formula & symmetry & functional & remark & result \\
\hline
NbCrSi & P-62m & r2SCAN & - & highest phonon frequency 478 cm-1; mean phonon frequency 255 cm-1; Debye temperature of the mean phonon frequency 489 K; widest phonon gap 59 cm-1; zero point energy 47.4 meV/atom; isochoric specific heat at 298 K 0.377 J/(g K) \\
Bi$_{2}$Se$_{2}$S & R3m & r2SCAN+rVV10 & - & highest phonon frequency 246 cm-1; highest longitudinal phonon frequency at gamma 246 cm-1; mean phonon frequency 118 cm-1; Debye temperature of the mean phonon frequency 226 K; widest phonon gap 0 cm-1; zero point energy 21.9 meV/atom \\
Cu2RhF6 & Pnnm & r2SCAN & may be too low, without LO-TO splitting & highest phonon frequency 503 cm-1 \\
L12 Pt$_{3}$Ag & - & r2SCAN & - & highest phonon frequency 205 cm-1; mean phonon frequency 121 cm-1; Debye temperature of the mean phonon frequency 232 K; widest phonon gap 0 cm-1; zero point energy 22.5 meV/atom; isochoric specific heat at 298 K 0.139 J/(g K) \\
SrTe$_{2}$ & I4/mcm & r2SCAN+rVV10 & - & highest phonon frequency 183 cm-1; mean phonon frequency 96 cm-1; Debye temperature of the mean phonon frequency 184 K; widest phonon gap 23 cm-1; zero point energy 17.9 meV/atom; isochoric specific heat at 298 K 0.214 J/(g K) \\
SrAg$_{2}$Si$_{2}$ & I4/mmm & r2SCAN & - & highest phonon frequency 409 cm-1; mean phonon frequency 163 cm-1; Debye temperature of the mean phonon frequency 312 K; widest phonon gap 135 cm-1; zero point energy 30.3 meV/atom; isochoric specific heat at 298 K 0.325 J/(g K) \\
cubic CuTi$_{2}$S$_{4}$ & - & r2SCAN & - & highest phonon frequency 412 cm-1; mean phonon frequency 226 cm-1; Debye temperature of the mean phonon frequency 433 K; widest phonon gap 64 cm-1; zero point energy 42.0 meV/atom; isochoric specific heat at 298 K 0.543 J/(g K) \\
ordered Hg$_{0.5}$Cd$_{0.5}$O & R-3m & r2SCAN & - & highest phonon frequency 724 cm-1; highest longitudinal phonon frequency at gamma 706 cm-1 \\
Ba3Al2N4 & C2/c & r2SCAN & - & highest phonon frequency 715 cm-1; highest longitudinal phonon frequency at gamma 713 cm-1; mean phonon frequency 310 cm-1; Debye temperature of the mean phonon frequency 594 K; widest phonon gap 0 cm-1; zero point energy 57.6 meV/atom \\
Ag$_{3}$PO$_{4}$ & R3c & r2SCAN & - & highest phonon frequency 1030 cm-1; highest longitudinal phonon frequency at gamma 1030 cm-1; mean phonon frequency 338 cm-1; Debye temperature of the mean phonon frequency 648 K; widest phonon gap 313 cm-1; zero point energy 62.8 meV/atom \\
MgMnF$_{6}$ & R-3 & r2SCAN+U & - & highest phonon frequency 730 cm-1; highest longitudinal phonon frequency at gamma 730 cm-1; mean phonon frequency 339 cm-1; Debye temperature of the mean phonon frequency 651 K; widest phonon gap 92 cm-1; zero point energy 63.1 meV/atom \\
L10 MnGa & P4/mmm & r2SCAN & - & highest phonon frequency 258 cm-1; mean phonon frequency 169 cm-1; Debye temperature of the mean phonon frequency 324 K; widest phonon gap 0 cm-1; zero point energy 31.4 meV/atom; isochoric specific heat at 298 K 0.377 J/(g K) \\
MnCo6Al5 & Cmmm & r2SCAN & - & highest phonon frequency 410 cm-1; mean phonon frequency 268 cm-1; Debye temperature of the mean phonon frequency 515 K; widest phonon gap 6 cm-1; zero point energy 49.9 meV/atom; isochoric specific heat at 298 K 0.476 J/(g K) \\
La3AgSnS7 & P63 & r2SCAN & - & highest phonon frequency 400 cm-1; highest longitudinal phonon frequency at gamma 400 cm-1; mean phonon frequency 177 cm-1; Debye temperature of the mean phonon frequency 340 K; widest phonon gap 53 cm-1; zero point energy 33.0 meV/atom \\
ZnAl2Te4 & I-4 & r2SCAN+rVV10 & - & highest phonon frequency 344 cm-1; highest longitudinal phonon frequency at gamma 338 cm-1; mean phonon frequency 160 cm-1; Debye temperature of the mean phonon frequency 307 K; widest phonon gap 87 cm-1; zero point energy 29.8 meV/atom \\
YAsSe & Pnma & r2SCAN & may be too low, without LO-TO splitting & highest phonon frequency 230 cm-1 \\